According to HSE (33% exact exchange) defect energies in mass-action equations, ZnO:Li ([Li] = 10^15 cm⁻³, growth temperature 1050 °C, anion share 0.87) has an E_F at 300 K of 0.439 eV, a log10 dopant solubility [cm^-3] of 20.19 and a dopant chemical potential relative to saturation of -1.39 eV. According to r2SCAN, GeO2, doped with 10^18.3 cm⁻³ Al, grown at 700 °C with anion share 0.3 and 10^−0.5 bar of hydrogen (remark: hydrogen from H2 or its compound with the anion, whichever gives it the lower chemical potential) has an E_F at 300 K of 0.201 eV, an acceptor level E_A of 0.112 eV, a log10 dopant solubility [cm^-3] of 18.11 and a dopant chemical potential relative to saturation of 0.0647 eV.